Ca₄Ir₈As₇ [P2₁/m] was studied in r²SCAN, where its Bader volume averaged over Ca sites equals 13.2 Å3, its Bader volume averaged over Ir sites equals 21.7 Å3 and its Bader volume averaged over As sites equals 18.2 Å3.
Within HSE, SrCrFeP₂ [I-4m2] is found to have a calculated band gap in one spin channel of 1.44 eV.
Within r²SCAN, ZrRh₄Si₂ [Pnma] is found to have a plasma energy ħω_p of 1.85 eV, an rms Fermi velocity ⟨v_F²⟩^(1/2) of 1.97 ×10⁵ m/s, a ρ_0 × λ of 30.7 ×10⁻¹⁶ Ω m², a minimum plasma frequency of 1.19 eV, a ħω_p (max) of 2.33 eV and a product of bulk resistivity and mean free path (ρ_0λ) along the optimal axis of 21.5 ×10⁻¹⁶ Ω m².
Y3Cu4Al7 [C2/m] was studied in r²SCAN, where its colour parameter L* equals 79, its CIELAB a* equals 1, its b* value equals 7 and its chroma C* equals 7.
Mg₂Ga₆Sn [Imm2] was studied in r²SCAN, where its interband part of Im ε(ω) at a photon energy of 0.5 eV equals 111, its interband part of Im ε(ω) at a photon energy of 0.75 eV equals 83, its interband part of Im ε(ω) at a photon energy of 1 eV equals 63, its interband part of Im ε(ω) at a photon energy of 1.25 eV equals 48, its interband part of Im ε(ω) at a photon energy of 1.5 eV equals 46 and its interband part of Im ε(ω) at a photon energy of 2 eV equals 33.
Within r2SCAN+U shifted to the HSE06 gap, Sr3Co2O4Cl2 [I4/mmm] is found to have an E_onset (direct absorption, α = 1/μm) of 3.33 eV, a calculated optical absorption onset relative to E_g of 0.42 eV, an E_onset (direct absorption, α = 10/μm) of 4.48 eV, a linear absorption coefficient (direct transitions, 589 nm) of 0.00 per μm and an ideal PCE at 0.5 μm absorber thickness (direct transitions only) of 1.7 %.
Within r²SCAN, Ca₄Pd [Ibam] is found to have a Re(ε) at 633 nm of -8.6 and a dielectric loss factor ε″ at 633 nm wavelength of 3.6.
Within r2SCAN+U, La2Ni2O5 [P42/m] is found to have an electron DOS effective mass of 3.8 m0, a N_C (300 K) of 1.8e+20 cm^-3, a splitting between the lowest and second-lowest conduction bands of 0.06 eV, a hole effective mass of 22 m0, a DOS effective mass m*_DOS (holes) of 33 m0 and an effective density of states in the valence band at room temperature of 4.7e+21 cm^-3.
Fr2VTeSe2 [C2/m] was studied in r2SCAN+rVV10, where its separation of the two highest valence bands in the VBM spin channel equals 0.00 eV.
Ce2SiCl2 [R-3m] was studied in HSE, where its calculated band gap equals 0.63 eV.
CeReB₄ [Pbam] was studied in r²SCAN, where its Bader volume averaged over Ce sites equals 16.2 Å3, its Bader volume averaged over Re sites equals 14.5 Å3 and its Bader volume averaged over B sites equals 8.3 Å3.
BaAg₂O₄ [I4₁/a] was studied in r²SCAN, where its bandgap pressure coefficient α_P equals 11.8 meV/GPa, its calculated band gap volume deformation potential equals -1.06 eV, its calculated change in the smallest direct energy gap per unit volumetric strain equals -1.76 eV and its modulus of hydrostatic compression equals 90.1 GPa.
Within r2SCAN+U, Pu(OH)₂Cl [P2₁/m] is found to have a shortest O–H bond length of 0.97 Å, a shortest Pu–O bond length of 2.41 Å and a shortest H–Cl bond length of 2.54 Å.
Sc3SbO7 [C2221] was studied in HSE, where its calculated band gap equals 5.22 eV.
Within r²SCAN, Sr₂Rh₃Cu [R-3m] is found to have a total magnetic moment per atom of 0.00 μ_B/atom.
Ca₃Zn₄Si₄ [Immm] was studied in r²SCAN, where its V_zz(Zn) equals -2.47 ×10²¹ V/m², its EFG asymmetry (Zn) equals 0.89, its magnitude of the Zn quadrupole coupling constant equals 7.29 MHz and its highest NQR transition frequency for Zn equals 1.96 MHz.